With r²SCAN+rVV10, we obtain for TaNbSe(0 0 1) (space group #129) a vacuum work function of 4.0 eV.
Calculations on LiSr4In3(01-15) (space group #166) with r²SCAN+rVV10 yield a vacuum work function of 2.9 eV.
Calculations on the (411) surface of Zr5AlSn2 (space group I4/mcm) with r²SCAN yield a vacuum work function of 3.8 eV.
With r²SCAN, we obtain for Hf2ZnN(0 2 1) (space group #63) a vacuum work function of 3.9 eV.
Calculations on the (301) surface of LaMg4Ag2 (space group P42/mnm) with r²SCAN yield a vacuum work function of 3.6 eV.
Calculations on PdSb2(2 1 0) (space group #205) with r²SCAN yield a vacuum work function of 4.7 eV.
With r²SCAN, we obtain for TbCd3(0001) (space group #194) a vacuum work function of 3.8 eV.
With r²SCAN+rVV10, we obtain for Fe5B2(1 1 0) (space group #15) a vacuum work function of 4.1 eV.
Calculations on Ti4ON(1 0 -1) (space group #10) with r²SCAN yield a vacuum work function of 3.5 eV.
Calculations on SrCo2In9(20-21) (space group #191) (nonmagnetic calculation) with GGA-PBEsol yield a vacuum work function of 4.0 eV.
Calculations on CuSb(11-21) (space group #194) with r²SCAN+rVV10 yield a vacuum work function of 4.6 eV.
Calculations on TiV2C2(0 1 1) (space group #71) with r²SCAN yield a vacuum work function of 3.4 eV.